Compound, System, Method, Remark, Initial-state O 1s binding-energy shift (relative to its element's mean in the defect-free film) [eV], Initial-state O 1s binding-energy shift (relative to the same atom without the defect) [eV]
amorphous InGaZnO4 of low density (5.24 g/cm³), "O atom (bonded to 2 Ga and 1 Zn; 3.45 Å from the defect) at interstitial H (charge +1; as a hydroxyl; nearest metals Zn at 2.4 Å, Zn at 2.5 Å, In at 2.7 Å, Ga at 3.5 Å and In at 3.6 Å)", r2SCAN meta-GGA, "not checked against measurements; a learned potential made the glass; without the cell's charged background, about 0.2 eV higher per unit of positive charge; with the core hole its sign may differ", 0.05, 0.06